Calculated properties

We ran r2SCAN with spin–orbit coupling on Cu2InGaS4 (I-42m) (remark: The undoped crystal's own electrons and holes change the coefficient by 10 μV/K or more up to 10¹⁸ per cm³ at 600 K and up to 10¹⁹ at 900 K, and the second set's often at heavier doping and lower temperature too. Those values, of which some even have their sign reversed, hang on the gap, and on giving electrons and holes the same relaxation time. r2SCAN usually makes a gap too narrow. HSE06 gives these bands a gap of 1.42 eV) and found that its intrinsic Seebeck coefficient along the a axis at room temperature is -681 μV/K, its intrinsic Seebeck coefficient along the a axis at 600 K is -324 μV/K, its intrinsic Seebeck coefficient along the a axis at 900 K is -210 μV/K, its Seebeck coefficient Sc of the undoped material at room temperature is -746 μV/K, its Seebeck coefficient Sc of the undoped material at 600 K is -348 μV/K and its Seebeck coefficient Sc of the undoped material at 900 K is -226 μV/K.
We ran r²SCAN on Cu3TaTeSe2S (Cm) (remark: signs depend on the cell's orientation) and found that its piezoelectric charge coefficient d11 is 1.1 pC/N, its piezoelectric charge coefficient d12 is -0.1 pC/N, its piezoelectric charge coefficient d13 is 0.8 pC/N, its piezoelectric charge coefficient d15 is -4.8 pC/N, its piezoelectric charge coefficient d24 is 4.6 pC/N and its piezoelectric charge coefficient d26 is -1.0 pC/N.